Simulation summary

| compound | theory | remark | result |
|---|---|---|---|
| Ti(0001) grown on cubic CdSe(110) | r2SCAN+rVV10 | this method failed a lab check: work of separation | work of separation 2.34 J/m² |
| tetragonal YSi2(001) grown on NaCl(100) | r2SCAN+rVV10 | this method failed a lab check: work of separation | work of separation 0.285 J/m² |
| TiW(110) [bcc (110)] grown on cubic GaN(110) | r2SCAN+rVV10 | this method failed a lab check: work of separation | work of separation 3.85 J/m² |
| CaO(100) grown on BaMgF4(010) | r2SCAN+rVV10 | - | work of separation 0.520 J/m²; shortest distance across 2.37 Å; interface dipole -0.273 eV |
| TiC(100) grown on cubic ZnS(110) | r2SCAN+rVV10 | this method failed a lab check: work of separation | work of separation 0.550 J/m² |
| Fm-3m Li2O(111) on R-3m NiBr2(0001) | r2SCAN+rVV10 | - | work of separation 0.289 J/m²; shortest distance across 2.79 Å; interface dipole -1.02 eV |
| NaBr(110) grown on CaZrO3(001) | r2SCAN+rVV10 | - | work of separation 0.900 J/m²; shortest distance across 2.19 Å; interface dipole -0.602 eV |
| Cmc21 SrBi2Ta2O9(100) on Cmcm AgCuS(010) | r2SCAN+rVV10 | - | work of separation 0.818 J/m²; shortest distance across 2.04 Å; interface dipole 0.245 eV |